Simulation summary

At the SCAN level, monoclinic Al₂GaIn₂N₆Sc (Cm, no. 8) (remark: doubtful: it includes the strain energy of another functional's geometry) shows an energy of mixing from ScIn2Ga3N6 and ScIn2Al3N6 in the Cm structure of -5.773 meV/atom.